loss of one H atom from adsorbed H2O to the Ru(0001) surface, leaving OH* and H*, at a CH2CHCH2 precoverage of 2.9 per nm², simulation cell of 1.02 nm² in the surface plane; harmonic transition-state theory on rev-vdW-DF2 (remark: this method missed its lab check on clean surfaces' barriers); log₁₀ of the forward rate constant kf (s⁻¹) at 200 °C 8.1; log₁₀ of the forward rate constant kf (s⁻¹) at 300 °C 8.8; log₁₀ of the forward rate constant kf (s⁻¹) at 400 °C 9.4; log10 of the reverse rate constant in s⁻¹ at 300 °C, per site at unit coverages 3.7
the reaction CH3CH(CH3)OH* → CH3CH(CH2)OH* + H* on Mo(110) precovered with 4.5 N(CH3)2 per nm², 1.12 nm² cell; harmonic transition-state theory on r2SCAN+rVV10//rev-vdW-DF2 (remark: the same calculation in rev-vdW-DF2 missed its lab check on clean surfaces' barriers; the layer rearranges into a higher form than its reference, and a lower one may exist; may be too fast, as any rise to the separated fragments isn't counted); log₁₀ of the forward rate constant kf (s⁻¹) at 200 °C 2.7; log₁₀ of the forward rate constant kf (s⁻¹) at 300 °C 4.1; log₁₀ of the forward rate constant kf (s⁻¹) at 400 °C 5.0; log10 of the reactive sticking probability at 300 °C, assuming no blocking by the layer -8.8
reaction SiC(CH3)(CHC(CH3)(O))(O)* → acac* + Si* on Rh(100), acac: acetylacetonate; harmonic transition-state theory on r2SCAN+rVV10//rev-vdW-DF2 (remark: the same calculation in rev-vdW-DF2 missed its lab check on barriers); log₁₀ of the forward rate constant kf (s⁻¹) at 200 °C 11.4; log₁₀ of the forward rate constant kf (s⁻¹) at 300 °C 11.7; log₁₀ of the forward rate constant kf (s⁻¹) at 400 °C 11.8; log10 of the reverse rate constant in s⁻¹ at 300 °C, per site at unit coverages -1.1
the reaction Ir(cyclo[C(CHCH3)CHCHCHCH])(chd)* → Ir(chd)* + cyclo[C(CHCH3)CHCHCHCH]* on Ir(111), chd: 1,3-cyclohexadiene; harmonic transition-state theory on rev-vdW-DF2 (remark: this method missed its lab check on barriers; an adsorbate's ring lies on the surface, and has nearly left its metal); log₁₀ of the forward rate constant kf (s⁻¹) at 200 °C 8.4; log₁₀ of the forward rate constant kf (s⁻¹) at 300 °C 9.5; log₁₀ of the forward rate constant kf (s⁻¹) at 400 °C 10.2
hydrogen loss from adsorbed CH3C(CH2)NH2 (CH3C(CH2)NH2* → CH2C(CH2)NH2* + H*) on the Ni/Si-terminated NiSi(010) slab with bulk axes b < a < c; harmonic transition-state theory on RPBE//rev-vdW-DF2 (remark: a much lower path may exist); log₁₀ of the forward rate constant kf (s⁻¹) at 200 °C 0.4; log₁₀ of the forward rate constant kf (s⁻¹) at 300 °C 2.8; log₁₀ of the forward rate constant kf (s⁻¹) at 400 °C 4.4; log10 of the reverse rate constant in s⁻¹ at 300 °C, per site at unit coverages 3.3; log10 of the fraction of gas-phase collisions with the surface that lead to reaction at 300 °C -6.5
Ta(CH3)2(NH)Cl2* → Ta(CH3)2Cl2* + NH* on the N-terminated ε-TaN(10-11) surface; harmonic transition-state theory on r2SCAN+rVV10//rev-vdW-DF2 (remark: the same calculation in rev-vdW-DF2 missed its lab check on barriers; the barrier may be far too high, as the path may not begin at the reactant's lowest pose; only an estimate, as no saddle converged); log₁₀ of the forward rate constant kf (s⁻¹) at 200 °C 6.2; log₁₀ of the forward rate constant kf (s⁻¹) at 300 °C 7.6; log₁₀ of the forward rate constant kf (s⁻¹) at 400 °C 8.6; log10 of the reverse rate constant in s⁻¹ at 300 °C, per site at unit coverages 3.3
AlClF_ads → AlCl_ads + F_ads on aluminum-terminated NiAl(100); harmonic transition-state theory on optB88-vdW//rev-vdW-DF2 (remark: the same calculation in rev-vdW-DF2 missed its lab check on barriers); log₁₀ of the forward rate constant kf (s⁻¹) at 200 °C 9.2; log₁₀ of the forward rate constant kf (s⁻¹) at 300 °C 9.8; log₁₀ of the forward rate constant kf (s⁻¹) at 400 °C 10.3; log10 of the reverse rate constant in s⁻¹ at 300 °C, per site at unit coverages 5.7
reaction Al(iPr-amd)(CH3)2* → Al(iPr-amd)(CH3)* + CH3* on Al/Cu-terminated θ-CuAl2(101), iPr-amd: N,N'-diisopropylacetamidinate; harmonic transition-state theory on optB88-vdW//rev-vdW-DF2 (remark: the same calculation in rev-vdW-DF2 missed its lab check on barriers; an earlier saddle may be higher; no saddle was found on the path); log₁₀ of the forward rate constant kf (s⁻¹) at 200 °C 9.5; log₁₀ of the forward rate constant kf (s⁻¹) at 300 °C 10.2; log₁₀ of the forward rate constant kf (s⁻¹) at 400 °C 10.7; log10 of the reverse rate constant in s⁻¹ at 300 °C, per site at unit coverages 5.4; log10 of the fraction of gas-phase collisions with the surface that lead to reaction at 300 °C -0.6
SiH2Cl2* dissociation to SiHCl2* + H* on the (111) face of Si-terminated CoSi2 carrying 3.6 CO per nm², simulation cell of 1.12 nm² in the surface plane; harmonic transition-state theory on rev-vdW-DF2 (remark: this method missed its lab check on clean surfaces' barriers); log₁₀ of the forward rate constant kf (s⁻¹) at 200 °C 4.0; log₁₀ of the forward rate constant kf (s⁻¹) at 300 °C 5.4; log₁₀ of the forward rate constant kf (s⁻¹) at 400 °C 6.4; log10 of the reverse rate constant in s⁻¹ at 300 °C, per site at unit coverages 2.5; log10 of the reactive sticking probability at 300 °C, assuming no blocking by the layer -6.7